First-principles data

Task: estimate the HISS + transition-state theory with a kT/h prefactor result for a-Al2O3/a-In3GaZn2O8 interface with a nearby oxygen vacancy (0.4 Å into the amorphous Al2O3 from interface 1, total charge +2, reaction: H in the O vacancy + H on a nearby anion → the vacancy + H2) (remark: one path at one site in one model; may include a change elsewhere in the stack; not checked against measurements).
Answer: lg(k_f/s⁻¹), ZPE-corrected, at 125 °C -1.8, lg(k_f/s⁻¹), ZPE-corrected, at 400 °C 4.5, common logarithm of the zero-point-corrected back-reaction rate in s⁻¹ at 125 °C -2.8 and common logarithm of the zero-point-corrected back-reaction rate in s⁻¹ at 400 °C 3.8

Q: What does r2SCAN-D4/SMD//B3LYP-D4 give for the SiF3-OAs(OH)2 + HF reaction (aqueous, Si-O cleavage, As-doped oxide cluster model) (3 extra explicit H2O, [etchant] = 1 M, associative pathway) (remark: this method missed its lab check)?
A: The Δ‡G at 25 °C (greatest increase from the reactants or any preceding local minimum) is 33.6 kJ/mol and the log10 of the pseudo-first-order Eyring rate constant per bond in s⁻¹ at 25 °C and 1 mol/L etchant is 6.9.

Q: What does hybrid DFT (HSE06) give for Nb substituting for Ga (Nb_Ga) in β-Ga2O3 (space group C2/m) (lowest-energy configuration for each charge state) (remark: the supercell may bias an open shell's anisotropy; not checked against measurements)?
A: The slope of defect formation energy vs. (001) biaxial tensile strain, charge state +1, Fermi level at VBM is -111 meV/% and the ∂E_form/∂ε for [100] uniaxial loading with free lateral relaxation, tensile strain positive, charge +1, Fermi energy at the VBM is -3 meV/%.

Q: What does r2SCAN+rVV10 give for Ga0.75Sc0.25N with 25% cation-site Al doping in the layered-hexagonal (h-BN-type) phase, layers held planar (σ = 0, single SQS configuration, Ga24Sc12Al12N48)?
A: The effective coordination number (ECN) of N is 4.3 and the d_mean(N), bond length is 2.012 angstrom.

Q: What does r2SCAN+rVV10 give for tricarbonyl(2,3-dimethylbutadiene)ruthenium adsorbed on a-Si3N4 slab terminated by NH2 (4.3 nm⁻²) and NH (4.3 nm⁻²) (supercell area of 1.16 nm²) (remark: one patch of a glass that a learned potential made; the slab has a lower form)?
A: The change in the surface-normal dipole moment per cell on adsorption, positive if its positive end is on the vacuum side is -0.20 e Å, the zero-point vibrational energy correction to E_ads is 0.01 eV and the adsorption entropy from harmonic vibrational frequencies at 250 °C and 1 bar is -191 J/(mol K).

Task: estimate the detailed balance with unit sticking on r2SCAN+rVV10//rev-vdW-DF2 result for atomic I adsorbed on N-terminated ε-TaN(10-11) (remark: the same calculation in rev-vdW-DF2 missed its lab check on binding energies).
Answer: common logarithm of the desorption rate coefficient k_des in s⁻¹ at 200 °C -28.0, common logarithm of the desorption rate coefficient k_des in s⁻¹ at 300 °C -20.7 and common logarithm of the desorption rate coefficient k_des in s⁻¹ at 400 °C -15.6

Q: What does r2SCAN ΔSCF on r2SCAN+rVV10 geometries give for a C atom (bonded to 3 H and C; one of 2 alike) of intact adsorbed GaEt3 on Al2O3(0001) (α phase, clean surface) (θ = 0.73 nm⁻²) (remark: its lab check passed, but had no case like this; at best metastable, as a reacted form is lower)?
A: The C 1s binding energy (referenced to the vacuum level of the adsorbate-free surface, calibrated to one measured line) is 289.74 eV.

Task: estimate the r2SCAN-D4//ωB97X-D3(BJ) result for the reactant complex of the gas-phase ligand exchange Ni(acac)2 + AlCl3 → Ni(acac)Cl + Al(acac)Cl2 (triplet; acac: acetylacetonate) (remark: not checked against measurements; a ground state's spin is unsure).
Answer: enthalpy relative to the separated reactants at 298 K -169.2 kJ/mol

Q: What does r2SCAN on HSE06 geometries give for a defect pair of Ti substituting for Si and a C vacancy (Ti_Si–V_C) in 4H-SiC (4H polytype, charge +1, spin 1/2, on the hexagonal site of C and the quasi-cubic site of Si, about Cs symmetry, nucleus: Si with 3 C at 1.85 to 1.88 Å, 3.0 Å from the atom with the most spin, mean of 2 alike)?
A: The Voronoi spin population of the atom is 0.065 electrons.

Task: estimate the DFT (LDA) result for GaN in the B4 (wurtzite) structure ((0001) film, +2% biaxial strain, lowest-barrier unconstrained switching path found, 48 f.u.) (remark: not checked against measurements).
Answer: energy barrier to polarisation reversal, ΔE_b 115.0 meV per formula unit

Q: What does ωB97M(2)//PBE0-D3(BJ) give for the gas-phase reaction ReCl6 → ReCl5 + Cl (remark: spin-orbit coupling is treated only roughly)?
A: The bond dissociation energy at 298 K (as an enthalpy) is 124.3 kJ/mol.

Q: What does HSE06-D3//r2SCAN+rVV10 give for CoCp2 adsorbed on bare Si(100), with buckled dimers (p(2×2)) (non-dissociative adsorption, θ = 0.85 nm⁻²) (remark: the same calculation in r2SCAN+rVV10 missed its lab check; partly dissociated, with a bond stretched by over 18%)?
A: The adsorption energy E_ads (negative = exothermic) is -2.43 eV.

Q: What does ωB97M-V//ωB97X-D3(BJ) give for homolytic cleavage of the Ca–H bond in gaseous CaH (remark: not checked against measurements)?
A: The BDE at 0 K is 1.67 eV.

Task: estimate the HSE06 on r2SCAN geometries result for a Ga atom (neighbours O at 1.87, 1.87 and 1.90 Å; H at 1.77 Å; nearest metal Zn at 2.90 Å; 1.74 Å from the defect) at an O vacancy holding one H (charge 0; as H on metal; the missing O was bonded to 3 In and 1 Ga; nearest metals Ga at 1.7 Å, In at 2.0 Å, In at 2.3 Å, In at 2.5 Å and Ga at 3.4 Å) in amorphous InGaZnO4 (remark: a learned potential made the glass; this form is never the stable one in HSE06).
Answer: s-projected atomic spin population (PAW sphere) 0.036 electrons, p spin population ρ_p inside the atom's PAW sphere 0.062 electrons and d-projected spin population within the atomic PAW sphere 0.013 electrons

Q: What does HSE06 on r2SCAN geometries give for a Zn atom (neighbours O at 1.92, 1.95, 2.04 and 2.10 Å; nearest metal Zn at 2.86 Å; 4.84 Å from the defect) at an O vacancy (charge +1; the missing O was bonded to 1 Ga and 2 Zn; nearest metals Zn at 1.6 Å, Ga at 1.8 Å, Zn at 2.4 Å, Ga at 3.2 Å and Zn at 3.4 Å) in amorphous gallium zinc oxide with an atomic Ga:Zn ratio of 1:2 (remark: not checked against measurements; a learned potential made the glass; the isotropic part lacks core polarization; this form is never the stable one in HSE06)?
A: The ⁶⁷Zn isotropic hf coupling is 4.7 MHz, the ⁶⁷Zn hyperfine principal value (smallest in magnitude) is 3.9 MHz, the ⁶⁷Zn HFC tensor principal value of intermediate magnitude is 4.2 MHz and the principal value of A(⁶⁷Zn) with the largest magnitude is 5.9 MHz.

Q: What does ωB97M-V//ωB97X-D3(BJ) give for the gas-phase abstraction Ni(dmap)2 + OH → Ni(CH3N(CH3)CH2C(CH3)O)(dmap) + H2O (dmap: 1-dimethylamino-2-propoxide) (remark: this method missed its lab check on transition metals' reaction enthalpies)?
A: The 298 K reaction enthalpy is -152.1 kJ/mol, the Gibbs free energy change for the reaction at 100 °C and 1 bar is -170.7 kJ/mol, the Gibbs free energy change for the reaction at 200 °C and 1 bar is -175.0 kJ/mol, the Gibbs free energy change for the reaction at 300 °C and 1 bar is -179.1 kJ/mol and the Gibbs free energy change for the reaction at 400 °C and 1 bar is -183.1 kJ/mol.